First-principles data

## bare a-InGaZnO₄ surface, C atom (bonded to 2 H and C, and to O of the surface) of intact adsorbed C2H4, at a coverage of 0.86/nm²
PBEsol ΔSCF on r2SCAN+rVV10 geometries results
remark: not checked against measurements; one small patch, and a learned potential made the glass; a bond of the surface opens
C 1s core-level shift with respect to C bound to 2 H and another C in gaseous C₂H₄: 0.64 eV

## TiCl₄ adsorbate on Ge(111) with a complete Ge–Cl termination layer, molecular adsorption, coverage 0.80 nm⁻²
r2SCAN+rVV10 results
q_ads (Bader, net): 0.01 e
vacuum energy level shift on adsorption: 0.01 eV

## sodium- and yttrium-codoped wurtzite ZnO, with 4.17% and 4.17% of cation sites occupied, respectively, fully relaxed, single Zn₄₄Na₂Y₂O₄₈ SQS
HSE06 hybrid DFT results
remark: not checked against measurements
longitudinal sound velocity v_33^D: 6.15 km s⁻¹

## Mo5Ge3 in I4/mcm, r2SCAN structure
HSE06 + Boltzmann transport with a constant relaxation time results
remark: the same calculation in r2SCAN missed its lab check on Hall coefficients for a constant mean free path
low-field Hall coefficient R_0 for H ∥ a at T = 295 K: -3.27 ×10⁻¹⁰ m³/C
295 K low-field ordinary Hall coefficient (B along c, electrons negative, holes positive): 4.67 ×10⁻¹⁰ m³/C
directional mean of the ordinary Hall coefficient for ω_cτ ≪ 1 at 295 K (R_H < 0 for electrons): -0.624 ×10⁻¹⁰ m³/C

## Au2 In1 Lu1 in Fm-3m, #225, r2SCAN-relaxed structure
DFT (PBEsol) results
ρ₀λ figure of merit in the constant-mean-free-path approximation: 10.8 ×10⁻¹⁶ Ω m²

## Cu native-oxide surrogate, Cu₂O(100) with 5.6 bridging OH per square nanometer, bis(ethylcyclopentadienyl)ruthenium adsorbed on a full inhibitor layer of acetylacetone (enol) (bound by Hacac + OH* → C5H7O2* + H2O; 2.8 per nm²), less one molecule per cell,, 1.43 nm² periodic slab model
rev-vdW-DF2//r2SCAN+rVV10 results
remark: not checked against measurements
non-dissociative adsorption energy (negative if bound): -0.77 eV

## interstitial H in amorphous In-Ga-Zn oxide (In:Ga:Zn = 3:1:1), charge +1, as a hydroxyl whose O is bonded to Zn at 1.99 Å, In at 2.13 Å, Zn at 2.41 Å, with the next O 1.65 Å from H
r2SCAN meta-GGA results
remark: a learned potential made the glass; this method's wavenumbers just missed their lab check
ν_O-H (harmonic): 3040 cm-1
R_O-H: 1.000 angstrom
q_Bader(H): 0.62 e

## Si(100)-(2×1):Cl with one Cl per dimer atom, etch step (*Si)2(*SiCl)SiCl + HCl(g) → (*Si)(*SiCl)SiCl2 + *SiH (HCl breaking the Si-Si back bond; biaxially strained by -2%), lateral cell size: 1.14 nm²
r2SCAN+rVV10 results
remark: not checked against measurements
energy change on adsorption of the intact reactant (negative if bound): -0.17 eV
energy change on forming the product from the separated reactants: 0.27 eV